Simulation summary

| formula | space group | functional | result |
|---|---|---|---|
| LiAgF4 | Cmc21 | r2SCAN+rVV10 | net magnetic moment μ 0.00 Bohr magnetons per atom |
| Mg$_4$CdTe$_5$ | P6$_3$/mmc | HSE06+D3 | theoretical E$_{gap}$ 1.06 eV |